Calculated properties

harmonic transition-state theory on rev-vdW-DF2 gives SiHN(C(CH$_3$)(NCH$_3$))(CH$_3$)* → SiN(C(CH$_3$)(NCH$_3$))(CH$_3$)* + H* on the Ru(0001) surface (remark: this method missed its lab check on barriers) a log10(k$_f$/s⁻¹) at 200 °C of 11.3, a log10(k$_f$/s⁻¹) at 300 °C of 11.6, a log10(k$_f$/s⁻¹) at 400 °C of 11.9 and a log10 k$_b$ (s⁻¹ per site, unit coverages) at 300 °C of 9.9.
harmonic transition-state theory on rev-vdW-DF2 gives the reaction Ir(acac)* + H* → Ir* + Hacac* on Ir(111) (Hacac: acetylacetone (enol), acac: acetylacetonate) (remark: this method missed its lab check on barriers; only an estimate, as no saddle converged) a log₁₀(k$_1$/s⁻¹), forward step, per site with θ = 1 for each adsorbed reactant, T = 200 °C of -2.7, a log₁₀(k$_1$/s⁻¹), forward step, per site with θ = 1 for each adsorbed reactant, T = 300 °C of 0.3, a log₁₀(k$_1$/s⁻¹), forward step, per site with θ = 1 for each adsorbed reactant, T = 400 °C of 2.3 and a log10 k$_b$ (s⁻¹ per site, unit coverages) at 300 °C of 7.2.
harmonic transition-state theory on r²SCAN+rVV10//rev-vdW-DF2 gives the reaction Mo((CH3)3CN)2Cl2* + Al(CH3)3* → Mo((CH3)3CN)2Cl* + Al(CH3)3Cl* on Mo(110) (remark: the same calculation in rev-vdW-DF2 missed its lab check on barriers; only an estimate, as no saddle converged) a log₁₀(k$_1$/s⁻¹), forward step, per site with θ = 1 for each adsorbed reactant, T = 200 °C of 2.8, a log₁₀(k$_1$/s⁻¹), forward step, per site with θ = 1 for each adsorbed reactant, T = 300 °C of 5.1 and a log₁₀(k$_1$/s⁻¹), forward step, per site with θ = 1 for each adsorbed reactant, T = 400 °C of 6.4.
harmonic transition-state theory on optB88-vdW//rev-vdW-DF2 predicts that the reaction Ti(CH3CH(CH3)O)2* + H* → Ti(CH3CH(CH3)O)* + CH3CH(CH3)OH* on Si-terminated C54-TiSi2(111) (remark: the same calculation in rev-vdW-DF2 missed its lab check on barriers; the saddle is only one stage's, and another may be higher; DFT didn't follow the whole path) has a log₁₀(k$_1$/s⁻¹), forward step, per site with θ = 1 for each adsorbed reactant, T = 200 °C of 0.1, a log₁₀(k$_1$/s⁻¹), forward step, per site with θ = 1 for each adsorbed reactant, T = 300 °C of 2.5, a log₁₀(k$_1$/s⁻¹), forward step, per site with θ = 1 for each adsorbed reactant, T = 400 °C of 4.1 and a log10 k$_b$ (s⁻¹ per site, unit coverages) at 300 °C of 11.2.
harmonic transition-state theory on RPBE//rev-vdW-DF2 predicts that ring-opening reaction of cyclo[C(CH$_2$CH$_3$)(O)CHCHCHCH]* to adsorbed CH$_3$CH$_2$C(O)CHCHCHCH over Co(0001) has a log10(k$_f$/s⁻¹) at 200 °C of 7.4, a log10(k$_f$/s⁻¹) at 300 °C of 8.4, a log10(k$_f$/s⁻¹) at 400 °C of 9.1 and a base-10 logarithm of the reverse reaction rate constant in s⁻¹ at 300 °C of 7.1.
harmonic transition-state theory on optB88-vdW//rev-vdW-DF2 gives CH$_3$CCH$_2$* decomposition to CH$_2$CCH$_2$* + H* over Mo/N-terminated β-Mo$_2$N(001) (remark: the same calculation in rev-vdW-DF2 missed its lab check on barriers) a log10(k$_f$/s⁻¹) at 200 °C of 11.3, a log10(k$_f$/s⁻¹) at 300 °C of 11.6, a log10(k$_f$/s⁻¹) at 400 °C of 11.9 and a log10 k$_b$ (s⁻¹ per site, unit coverages) at 300 °C of 6.9.
harmonic transition-state theory on rev-vdW-DF2 predicts that ring-opening reaction of cyclo[C(O)CCCHCHCHCHCH]* to adsorbed CCCHCHCHCHCHCO over Cu(111) (remark: this method missed its lab check on barriers; a lower path, on which other bonds change too, may exist) has a log10(k$_f$/s⁻¹) at 200 °C of -3.0, a log10(k$_f$/s⁻¹) at 300 °C of -0.2, a log10(k$_f$/s⁻¹) at 400 °C of 1.8 and a base-10 logarithm of the reverse reaction rate constant in s⁻¹ at 300 °C of 1.8.
harmonic transition-state theory on r²SCAN+rVV10//rev-vdW-DF2 predicts that *CH$_3$N → *CH$_3$ + *N on TaSi$_2$(10-12) (Si-terminated) (remark: the same calculation in rev-vdW-DF2 missed its lab check on barriers; the surface itself rearranges) has a log10(k$_f$/s⁻¹) at 200 °C of -6.0, a log10(k$_f$/s⁻¹) at 300 °C of -2.5, a log10(k$_f$/s⁻¹) at 400 °C of 0.0 and a log10 k$_b$ (s⁻¹ per site, unit coverages) at 300 °C of -6.9.